DFT results

HSE06 hybrid DFT gives a neutral Ga vacancy defect (site 4 of 4) in In₃Ga₄PAs₆ (P1) (28-atom cell, μ_i = μ_i(pure element)) (remark: doubtful: it includes the strain energy of another functional's geometry) a formation energy of 4.2 eV.
HSE06 hybrid DFT predicts that a (112̄0)-oriented surface of SrZn₂In (R3m) (film 8.8 angstroms in thickness) has a calculated energy band gap of 0.0 eV.
DFT (PBEsol) gives Co on the Ni site (site 3 of 3) in Sc₃Ni₇B₂ (C2/m) (1 out of 21) a density of electronic states g(E) within roughly 0.4 eV on either side of the Fermi level of 0.572 states/eV per atom.
SevenNet-l3i5 (machine-learned potential) gives a (101̄0)-oriented surface of Sc₂C (P3̄m1) (film 14.2 angstroms in thickness) a surface energy per unit area of 1.1 J/m2.
HSE06 hybrid DFT predicts that a neutral Ga vacancy in MgPt2Ga (I4/mmm) (32-atom cell, from the pure elements) (remark: doubtful: it includes the strain energy of another functional's geometry) has a formation energy of 1.4 eV.
r2SCAN meta-GGA predicts that a neutral Cu-on-Co antisite in CuCo₃Ni₂S₈ (R3m) (28-atom cell, μ_i = μ_i(pure element)) has a formation energy of 1.6 eV.
MACE-MPA-0 (machine-learned potential) predicts that a neutral Pt-on-Ni antisite (site 2 of 2) in FePtNi₂ (I4/mmm) (48-atom cell, μ_i = μ_i(pure element)) has a formation energy of 0.0 eV.
DFT (PBEsol) predicts that Zr substituting for Ti (next to 2 Al, 12 Co and 2 Ti) in Ti2TaCo8Al (Pmm2) (1 in 4) has a density of electronic states g(E) within roughly 0.4 eV on either side of the Fermi level of 1.359 states/eV per atom and a maximum site-projected spin moment of 0.371 μB.
HSE06+D3 gives an atomically thin sheet of InAlS₂Se (Cmc2₁) (1 ML) an E_vac − E_CBM of 4.3 eV.
DFT (PBEsol) gives a neutral Sc vacancy defect in Sc₂NO (R3̄m) (28-atom supercell) a density of electronic states g(E) within roughly 0.4 eV on either side of the Fermi level of 0.227 states/eV per atom.
HSE06 hybrid DFT predicts that a (010)-oriented surface of ScHfGe₄ (Amm2) (film 7.6 angstroms in thickness) (remark: doubtful: it includes the strain energy of another functional's geometry) has a surface energy per unit area of 1.7 J/m2.
DFT (PBEsol) gives Ga on the Sn site (site 4 of 6) in AuCuInSn₃ (P3m1) (1 out of 18) a substitution energy E_sub of 0.0 eV.
LAK gives SiSSe (P2₁/c) a calculated min. direct gap of 3.444 eV.
DD-PBE0 predicts that a neutral Cd-on-Ni antisite in Rb2CdNiF6 (Fm-3m) (40-atom cell) (remark: not the ground state) has a calculated maximum bandgap in the neighbourhood of the Fermi energy of 7.547 eV, a calculated highest occupied to lowest unoccupied eigenvalue gap of 7.547 eV, a total spin moment m_s of the cell of 6 μB and a maximum site-projected spin moment of 1.827 μB.
r2SCAN+rVV10 gives Cu on the Ti site in Ti₂Ag (I4/mmm) (1 out of 18) a substitution energy E_sub of 0.7 eV.
GAM gives Sb substituting for Si in reidite (ZrSiO4) (I41/a) (1 in 8) a total spin moment m_s of the cell of 0.999 μB and a maximum site-projected spin moment of 0.265 μB.
optB86b-vdW gives neutral B at an interstitial site in TaSnSe₂ (P6₃/mmc) (32-atom cell, μ_i = μ_i(pure element)) (remark: doubtful: it includes the strain energy of another functional's geometry) a formation energy of 2.2 eV.
HSE06 hybrid DFT gives a thin film exposing the (100) face of CaMgPt₂Al (thickness ~10 Å, Ga replacing the outermost Al atoms) a WF of 3.7 eV.
PET-OMat-S (machine-learned potential) predicts that a neutral Se-on-Mo antisite (site 2 of 2) in NbWMo₂Se₈ (Cm) (24-atom cell, μ_i = μ_i(pure element)) (remark: doubtful: it includes the strain energy of another functional's geometry) has a formation energy of 4.6 eV.
DFT (PBEsol) predicts that Sc₅CoAg₄ (P4/mmm) (remark: without LO-TO splitting) has a highest optical phonon frequency at Γ of 267 1/cm.
rev-vdW-DF2 predicts that a neutral Ga interstitial in La₅Pd₂Ga (Fmmm) (32-atom supercell) has a density of electronic states g(E) within roughly 0.4 eV on either side of the Fermi level of 1.011 states/eV per atom.
HSEsol predicts that orthorhombic BaSi₂ has a calculated maximum bandgap in the neighbourhood of the Fermi energy of 1.147 eV and a calculated highest occupied to lowest unoccupied eigenvalue gap of 1.147 eV. Experimentally, it has a band gap of 1.3 eV (orthorhombic, BaSi2 type, 300 K, indirect; one of two listed values).
HSE06 hybrid DFT predicts that Pd on the B site in zinc-blende BN (1 out of 27) has a calculated maximum bandgap in the neighbourhood of the Fermi energy of 1.982 eV, a calculated highest occupied to lowest unoccupied eigenvalue gap of 1.215 eV, a total spin moment m_s of the cell of 2.999 μB and a maximum site-projected spin moment of 1.363 μB. Experiment gives undoped BN (cubic, F-43m) a band gap of 6.4 eV.
r2SCAN meta-GGA gives Pb on the Ag site in SrLa₂Ag₂Al₇ (C2/m) (1 out of 6) a density of electronic states g(E) within roughly 0.4 eV on either side of the Fermi level of 0.349 states/eV per atom.
rMS-RPBEl gives a neutral Te vacancy defect (6-fold site) in Ba₂Bi₂O₂Te₃ (C2/m) (27-atom cell, μ_i = μ_i(pure element)) (remark: doubtful: it includes the strain energy of another functional's geometry) a formation energy of 1.8 eV.
HSE06 hybrid DFT predicts that In₆Al₂P₅Sb₃ (Pm) has a calculated maximum bandgap in the neighbourhood of the Fermi energy of 0.246 eV and a calculated highest occupied to lowest unoccupied eigenvalue gap of 0.246 eV.
r2SCAN+SOC gives a neutral Hf vacancy defect in HfZrAsP (P6̄m2) (32-atom cell, μ_i = μ_i(pure element)) (remark: doubtful: it includes the strain energy of another functional's geometry) a formation energy of 3.3 eV.
r2SCAN+D3(BJ) gives an atomically thin sheet of PtTeSe₄ (P1̄) (2L) a cleavage energy of 0.4 J/m2.
HSE06 hybrid DFT predicts that Al substituting for Sn in BaAg2SnSe3Te (P1) (1 in 4) has a calculated maximum bandgap in the neighbourhood of the Fermi energy of 0.831 eV and a calculated highest occupied to lowest unoccupied eigenvalue gap of 0.000 eV.
DFT (PBEsol) gives MoBiF₆ (R3̄) (remark: doubtful) a direction-averaged hole mass m_h (harmonic mean) of 3.443 m_0.
DFT (PBEsol) gives Si on the Ge site (site 3 of 3) in Sr₂Pt₃ZnGe₄ (C222) (1 out of 12) a substitution energy E_sub of -0.2 eV.
N12-SX predicts that a (100)-oriented surface of NaBaAgSnSe₄ (I4̄) (film 7.4 angstroms in thickness) has a calculated min. direct gap of 2.574 eV.